DFT results

## triclinic Y[B(OH)₄](SO₄)·2H₂O (P1̄, triclinic)
r²SCAN+rVV10 shifted to the HSE06 gap results
direct absorption edge (α = 1 μm⁻¹): 8.09 eV
calculated absorption onset relative to the band gap: 0.59 eV
direct absorption edge (α = 10 μm⁻¹): 8.43 eV
direct contribution to the absorption coefficient at 589 nm: 0.00 per μm
ideal solar cell efficiency η (thickness L = 0.5 μm, direct absorption): 0.0 %

## orthorhombic RbNpCl₂F₆ (Immm, orthorhombic)
HSE06 hybrid DFT results
calculated minimum direct energy gap: 3.53 eV